Computed values

## ScRu₂Bi [Fm3̄m]
PET-MAD-S 1.6 (machine-learned potential) results
wavenumber of the lowest-lying optical phonon at the Brillouin zone centre (negative if imaginary): 150.7 1/cm

## (100) V₃Si₂ surface [P4/mbm], slab thickness = 12.6 Å
LDA results
N(E) within ~0.2 eV of EF: 0.856 states/eV per atom

## NiAu₂Zn [P4/mmm], neutral Ni_{Au} defect, cell size N_atoms = 32
HISS results
N(E) within ~0.4 eV of EF: 0.221 states/eV per atom

## Sc₂WBiO₈ [Cmmm], S_{O} defect (next to 2 Sc and 1 W), 1 out of 16
PBEsol+D3(BJ)-ATM results
N(E) within ~0.4 eV of EF: 0.254 states/eV per atom

## TiNbSe [P4/nmm], Te_{Se} defect, 1 out of 8
r²SCAN+D3(BJ)-ATM results
N(E) within ~0.4 eV of EF: 0.604 states/eV per atom

## (100) Ta₃Si surface [I4̄], slab thickness = 10.2 Å
PBEsol results
surface energy γ: 2.99 J/m^2

## Fe2PtAu [P4/mmm], (110) surface, 3.8 Å film
PBEsol+SOC results
surface energy γ: 2.02 J/m^2

## Hf₂V₃Fe [R3̄m]
WC results
N(E) within ~0.4 eV of EF: 1.036 states/eV per atom

## Ti₂NbSn [P4/mmm], neutral V_{Nb} defect, cell size N_atoms = 32
r2SCAN results
average outward displacement of the defect's nearest neighbors: -0.020 Å
max. displacement of host atoms: 0.065 Å

## (001) Mg₅In₆Ga surface [Immm], slab thickness = 6.7 Å
MACE-MPA-0 (machine-learned potential) results
surface energy γ: 0.49 J/m^2

## Cd₂SnSe₃S [P1]
PBEsol results
E_form: -0.46 eV/atom

## NbMo₅W [Pm]
PET-MAD-S 1.6 (machine-learned potential) results
incompressibility: 177 GPa

## LaRuGe3 [I4mm], neutral Ge vacancy (5-fold site), 25-atom cell
PBEsol results
N(E) within ~0.4 eV of EF: 0.495 states/eV per atom

## low-temperature monoclinic bismuth phosphate, Si_{P} defect, 1 out of 4
r2SCAN results
substitutional energy: 1.43 eV

## NiAs-type scandium monotelluride [P6₃/mmc]
SCAN+rVV10 results
N(E) within ~0.4 eV of EF: 0.730 states/eV per atom

## Ta₃Si₅C₈ [Pm]
BEEF-vdW results
N(E) within ~0.4 eV of EF: 0.333 states/eV per atom